First-principles data

- S added to a Ga dangling bond backed by two As and one O, near the interface between Al2O3 and the cation-terminated (001) face of In0.5Ga0.5As, 0.4 Å inside In0.5Ga0.5As from interface 1, the cation-terminated top In0.5Ga0.5As (001) surface capped by Al2O3: r2SCAN (remark: one site in one model; a lower structure may be missing; the passivant also bonds to other atoms; the same calculation in HSE06 missed its lab check) Et − Ev (+1/-1), In0.5Ga0.5As 0.10 eV